DFT (PBEsol) gives the (11-20) surface plane of Cd3HgTe4 (P3m1) (4.6 Å thick film) a surface energy of 0.2 J m-2.
DFT (PBEsol) gives the (001) surface plane of Ta2Ru (I4/mmm) (19.3 Å thick film) a surface energy of 3.8 J m-2.
HSE03 gives the (11-20) surface plane of Hf3RhS6 (R-3) (12.1 Å thick film) (remark: doubtful: it includes the strain energy of another functional's geometry) a surface energy of 0.6 J m-2.
r2SCAN+SOC predicts that the (010) surface plane of HfNb11 (Cmmm) (7.0 Å thick film) (remark: doubtful: it includes the strain energy of another functional's geometry) has a surface energy of 2.2 J m-2.